Simulation summary

the gas-phase ion-pair formation e⁻ + Me2SO → CH3S(O)CH2⁺ (rearranged) + H⁻ + e⁻, parent molecule: dimethyl sulfoxide by ωB97M-V//ωB97X-D3(BJ) (remark: not checked against measurements) -> minimum energy thermochemically required for the reaction at 0 K 10.73 eV
the gas-phase dissociative electron attachment e⁻ + GeH2(NMe3) → GeH(NMe3)⁻ (as loosely held pieces) + H by r²SCAN-D4//ωB97X-D3(BJ) (remark: not checked against measurements) -> minimum energy thermochemically required for the reaction at 0 K 2.60 eV